First-principles data

1. CoCuSn8 (C222), on the lattice of CuPtSn8: optPBE-vdW calculated band gap 0.0 eV